1. Ba₆Bi₂PSe in P2₁/c: r2SCAN+rVV10 mean Bader basin volume (Ba) 34.8 Å³, mean Bader basin volume (Bi) 68.5 Å³, mean Bader basin volume (P) 42.7 Å³, mean Bader basin volume (Se) 43.0 Å³
2. La3InSn4 in Fmm2: r2SCAN meta-GGA mean Bader basin volume (La) 24.8 Å³, mean Bader basin volume (In) 29.2 Å³, mean Bader basin volume (Sn) 33.4 Å³
3. Bi2HgF12 in P-1: r2SCAN+rVV10 mean Bader basin volume (Bi) 11.7 Å³, mean Bader basin volume (Hg) 17.7 Å³, mean Bader basin volume (F) 14.7 Å³
4. YZrRuIr in P4mm: r2SCAN meta-GGA mean Bader basin volume (Y) 14.0 Å³, mean Bader basin volume (Zr) 12.8 Å³, mean Bader basin volume (Ru) 23.2 Å³, mean Bader basin volume (Ir) 24.9 Å³
5. Zr8Bi2S in C2/m: r2SCAN meta-GGA mean Bader basin volume (Zr) 20.8 Å³, mean Bader basin volume (Bi) 32.0 Å³, mean Bader basin volume (S) 22.4 Å³
6. BaPr₂ZnS₅ in I4/mcm: r2SCAN meta-GGA mean Bader basin volume (Ba) 26.5 Å³, mean Bader basin volume (Pr) 19.1 Å³, mean Bader basin volume (Zn) 12.3 Å³, mean Bader basin volume (S) 27.7 Å³
7. Pd₃TlH in Pm-3m: r2SCAN meta-GGA mean Bader basin volume (Pd) 15.9 Å³, mean Bader basin volume (Tl) 17.8 Å³, mean Bader basin volume (H) 3.1 Å³
8. double perovskite cesium sodium bismuth chloride: r2SCAN+rVV10 mean Bader basin volume (Cs) 39.7 Å³, mean Bader basin volume (Na) 8.5 Å³, mean Bader basin volume (Bi) 19.4 Å³, mean Bader basin volume (Cl) 34.1 Å³
9. Y2Pd2Zn15 in R-3m: r2SCAN meta-GGA mean Bader basin volume (Y) 16.2 Å³, mean Bader basin volume (Pd) 18.6 Å³, mean Bader basin volume (Zn) 15.0 Å³
10. Mg₃H₅F in P2/m: r2SCAN meta-GGA mean Bader basin volume (Mg) 5.6 Å³, mean Bader basin volume (H) 12.1 Å³, mean Bader basin volume (F) 14.6 Å³
11. Ti₃Ga₂Al₃ in Pmmm: r2SCAN meta-GGA mean Bader basin volume (Ti) 12.3 Å³, mean Bader basin volume (Ga) 20.9 Å³, mean Bader basin volume (Al) 15.3 Å³
12. KCo₂S₂ in I4/mmm: r2SCAN meta-GGA mean Bader basin volume (K) 19.5 Å³, mean Bader basin volume (Co) 11.7 Å³, mean Bader basin volume (S) 24.7 Å³
13. MgAuZn2 in Pmmn: r2SCAN meta-GGA mean Bader basin volume (Mg) 5.6 Å³, mean Bader basin volume (Au) 25.6 Å³, mean Bader basin volume (Zn) 15.9 Å³
14. ordered Ga₀.₇₅Al₀.₂₅N in P-43m: r2SCAN meta-GGA mean Bader basin volume (Ga) 9.2 Å³, mean Bader basin volume (Al) 3.9 Å³, mean Bader basin volume (N) 14.4 Å³
15. Rb3Nb2AsSe11 in Cc: r2SCAN+rVV10 mean Bader basin volume (Rb) 28.0 Å³, mean Bader basin volume (Nb) 13.2 Å³, mean Bader basin volume (As) 24.6 Å³, mean Bader basin volume (Se) 32.6 Å³
16. Ca₂MgMnSe₄ in P2/m: r2SCAN meta-GGA mean Bader basin volume (Ca) 13.5 Å³, mean Bader basin volume (Mg) 6.3 Å³, mean Bader basin volume (Mn) 13.0 Å³, mean Bader basin volume (Se) 34.6 Å³